| Crystal | Space group | Case | Theory | Remark | Isotropic ⁷³Ge hyperfine coupling a [MHz] | Axial ⁷³Ge hyperfine coupling b (A∥ = a + 2b) [MHz] |
|---|---|---|---|---|---|---|
| diamond-cubic Ge | Fd-3m | Cr on Ge's site, at the measured lattice, charge 0, spin 1, about Td symmetry, nucleus: Ge with 4 Ge at 2.45 Å, 7.97 Å from the atom with the most spin, mean of 12 alike | PBEsol on HSE06 geometries | may be spin-contaminated; the isotropic part lacks core polarization | 0.67 | 0.17 |